{"formula": "adsorbate-free β-Si3N4(0001)", "case": "surface N atom (bonded to 3 Si, and to Ta of the adsorbate; level with the adsorbate-free surface's top heavy atom) beside intact adsorbed Ta(NtBu)(NEt2)3, coverage 0.67 per nm²", "xc": "HSE06 ΔSCF on r2SCAN+rVV10 geometries", "remark": "its lab check passed, but had no case like this; the surface is metastable, as it has a lower form", "EB(N 1s) (adsorbate-free surface E_vac = 0, calibrated to one experimental line) [eV]": 403.45, "N 1s BE shift from the substrate signal [eV]": 0.79}
{"formula": "hydroxylated monoclinic HfO2(-111), with 2.3 terminal OH and 2.3 bridging OH per nm²", "case": "N atom (in C12H30N4W; bonded to C and W, and to Hf of the surface) of reacted W(NtBu)2(NMe2)2 (turned into C12H31N4OW (with OH from the slab, on Hf and O)), coverage 0.57 per nm²", "xc": "PBEsol ΔSCF on r2SCAN+rVV10 geometries", "remark": "its lab check passed, but had no case like this; other products may be lower", "EB(N 1s) (adsorbate-free surface E_vac = 0, calibrated to one experimental line) [eV]": 401.97}
{"formula": "dried amorphous SiO2 surface with strained, exposed Si and a free OH density of 1.4 nm⁻²", "case": "N atom (bonded to H, C and Si, and to Si of the surface) of intact adsorbed SiH2(NHtBu)2, coverage 0.69 per nm²", "xc": "PBEsol ΔSCF on r2SCAN+rVV10 geometries", "remark": "its lab check passed, but had no case like this; one small patch, and a learned potential made the glass; the surface is metastable, as it has a lower form", "EB(N 1s) (adsorbate-free surface E_vac = 0, calibrated to one experimental line) [eV]": 405.98}
{"formula": "bare Cu(111)", "case": "N atom (in C2H5N; bonded to 2 C, and to Cu of the surface) of the adsorbed product of the step NMe2* → MeN=CH2* + H* (earlier: NMe2 is adsorbed alone), coverage 1.14 per nm²", "xc": "r2SCAN ΔSCF on r2SCAN+rVV10 geometries", "remark": "its lab check passed, but had no case like this; the product may have lower forms", "N 1s binding energy (referenced to the Fermi level, calibrated to one measured line) [eV]": 399.09}